Simulation summary

Crystal  Space group  Case  Method  Ionization potential [eV]
H-LaBO3  P21/m  (010) face, 10.3 Å thin film  HSE06@PBE  7.62